First-principles data

Calculations on Li2Ti6O13 [C2/m] (at 300 K) with r2SCAN meta-GGA yield a median free path (heat carriers) of 25 nm, a median speed (heat carriers) of 3.7 km/s and a median lifetime (heat carriers) of 4.9 ps. Calculations on TiFeAl2 [F-43m] (at 300 K) with r2SCAN meta-GGA yield a median free path (heat carriers) of 21 nm, a median speed (heat carriers) of 4.0 km/s and a median lifetime (heat carriers) of 5.3 ps. With r2SCAN+rVV10, we obtain for Ba2Zn2As3 [C2/m] (at 300 K) a median free path (heat carriers) of 28 nm, a median speed (heat carriers) of 2.1 km/s and a median lifetime (heat carriers) of 14 ps. Calculations on Ta5Ge3 [I4/mcm] (at 600 K) with r2SCAN meta-GGA yield a median free path (heat carriers) of 17 nm, a median speed (heat carriers) of 2.6 km/s and a median lifetime (heat carriers) of 7.0 ps. With r2SCAN meta-GGA, we obtain for BiPt3O8 [P6_3mc] (at 600 K) a median free path (heat carriers) of 38 nm, a median speed (heat carriers) of 2.3 km/s and a median lifetime (heat carriers) of 15 ps. With r2SCAN meta-GGA, we obtain for Er3CrS6 [Pnnm] (at 300 K) a median free path (heat carriers) of 23 nm, a median speed (heat carriers) of 2.3 km/s and a median lifetime (heat carriers) of 10 ps. Calculations on AlVO4 [P-1] (at 600 K) with r2SCAN meta-GGA yield a median free path (heat carriers) of 28 nm, a median speed (heat carriers) of 3.9 km/s and a median lifetime (heat carriers) of 5.9 ps. With r2SCAN+rVV10, we obtain for Ba3NbAs3O [Pnma] (at 300 K) a median free path (heat carriers) of 23 nm, a median speed (heat carriers) of 1.7 km/s and a median lifetime (heat carriers) of 11 ps. Calculations on Gd2Ti4O11 [C2/c] (at 300 K) with r2SCAN meta-GGA yield a median free path (heat carriers) of 30 nm, a median speed (heat carriers) of 3.1 km/s and a median lifetime (heat carriers) of 10 ps. With r2SCAN+rVV10, we obtain for MgIn2Te4 [I-4] (at 600 K) a median free path (heat carriers) of 30 nm, a median speed (heat carriers) of 1.5 km/s and a median lifetime (heat carriers) of 17 ps. Calculations on Ba6PdS5 [C2/m] (at 600 K) with r2SCAN+rVV10 yield a median free path (heat carriers) of 36 nm, a median speed (heat carriers) of 1.9 km/s and a median lifetime (heat carriers) of 18 ps. Calculations on K2PtCl4 [P4/mmm] (at 300 K) with r2SCAN+rVV10 yield a median free path (heat carriers) of 10 nm, a median speed (heat carriers) of 1.6 km/s and a median lifetime (heat carriers) of 6.6 ps.